Calculated properties

When neutral Cu at an interstitial site in CSi [#186] (Si-rich chemical potentials, 32 atoms per supercell, biaxial ε∥ = +3.6% in (0001)) is calculated with revPBE (remark: doubtful: it includes the strain energy of another functional's geometry), the defect formation energy is 5.6 eV.

We ran PBEsol on an IrRu(10-10) slab [#164] (7.0 Å thick layer) and found that its N(E) within ~0.2 eV of EF is 1.209 states/eV per atom.